Computed values

ordered Hf0.5Zr0.5O2 (C2/m, monoclinic) | MACE-MPA-0 (machine-learned potential) | formation energy -3.6 eV atom⁻¹
Ca2WTeO8 (I-4, tetragonal) | DFT-r2SCAN | formation energy -2.4 eV atom⁻¹
Mo3C2P (R32, rhombohedral) | revPBE (remark: doubtful: it includes the strain energy of another functional's geometry) | formation energy -0.1 eV atom⁻¹
VCuBr2F (P2/m, monoclinic) | rSCAN (remark: doubtful: it includes the strain energy of another functional's geometry) | formation energy -1.3 eV atom⁻¹
TiSnS2Se2 (P3m1, trigonal) | rev-vdW-DF2 | formation energy -0.8 eV atom⁻¹
SbAsTa2O8 (P1, triclinic) | DFT (LDA) | formation energy -2.5 eV atom⁻¹
Cs2FCl (R-3m, rhombohedral) | DFT (LDA) (remark: doubtful: it includes the strain energy of another functional's geometry) | formation energy -2.5 eV atom⁻¹
Ru2CoPtSi8 (R3m, rhombohedral) | MACE-MPA-0 (machine-learned potential) (remark: doubtful: it relaxed to a cell whose proportions differ from the given one's by over 8%) | formation energy -0.4 eV atom⁻¹
AsSb3Se3Te3 (Cm, monoclinic) | DFT (LDA) (remark: doubtful: it includes the strain energy of another functional's geometry) | formation energy -0.1 eV atom⁻¹
Cd2HgZn3S6 (P3m1, trigonal) | MACE-MPA-0+D3(BJ) (machine-learned potential) | formation energy -0.7 eV atom⁻¹
PbCdSSe (P3m1, trigonal) | PET-MAD-S 1.6 (machine-learned potential) | formation energy -0.6 eV atom⁻¹
InGaAl2P4 (Amm2, orthorhombic) | PBE+D3 (remark: doubtful: it includes the strain energy of another functional's geometry) | formation energy -0.5 eV atom⁻¹
Ti3Nb3C4 (P3m1) | PET-OMAD-S (machine-learned potential) | formation energy -0.6 eV atom⁻¹
NbBiBr (P3m1, trigonal) | PBE+D3(BJ) | formation energy -0.3 eV atom⁻¹
MnTiO2Br2 (Pmm2, orthorhombic) | vdW-DF-cx | formation energy -2.1 eV atom⁻¹
InGaTe3 (R3c, rhombohedral) | MACE-MPA-0 (machine-learned potential) | formation energy -0.2 eV atom⁻¹
ordered Ga0.6Al0.4Sb (R3m, rhombohedral) | DFT-PBEsol | formation energy -0.1 eV atom⁻¹
GaSb (P4/mmm) | DFT (LDA) (remark: doubtful: it includes the strain energy of another functional's geometry) | formation energy 0.1 eV atom⁻¹; vs experiment: GaSb (F-43m): formation enthalpy -41.8 kJ/mol, or -0.217 eV/atom (298 K)
monoclinic CuF2 | SevenNet-0 (machine-learned potential) (remark: not the ground state) | formation energy -1.5 eV atom⁻¹; vs experiment: formation enthalpy -131.2 kcal/mol (298 K)
FeTi2S2Se2 (C2/m, monoclinic) | PW91 (remark: doubtful: it includes the strain energy of another functional's geometry) | formation energy -1.0 eV atom⁻¹
Ni4N (Pm-3m, cubic) | SCAN (remark: doubtful: it includes the strain energy of another functional's geometry) | formation energy 0.1 eV atom⁻¹
In5Ga3Se5S3 (Pm, monoclinic) | PBE+D3 | formation energy -0.6 eV atom⁻¹
TaMoTe4 (P-6m2) | PET-OMAD-S (machine-learned potential) (remark: doubtful: it includes the strain energy of another functional's geometry) | formation energy -0.3 eV atom⁻¹
CsKH4SO5 (Cm) | PBEsol+D3(BJ) (remark: doubtful: it includes the strain energy of another functional's geometry) | formation energy -1.5 eV atom⁻¹